DFT results

At the DFT (r2SCAN) level, Zr2NiOsBi2 [I-42d] shows a mean Bader charge (Zr) of 1.54 e, a mean Bader charge (Ni) of -0.88 e, a mean Bader charge (Os) of -1.55 e and a mean Bader charge (Bi) of -0.32 e.
At the r2SCAN+rVV10 level, Tl2AgVSe4 [Fddd] shows a mean Bader charge (Tl) of 0.60 e, a mean Bader charge (Ag) of 0.25 e, a mean Bader charge (V) of 1.40 e and a mean Bader charge (Se) of -0.72 e.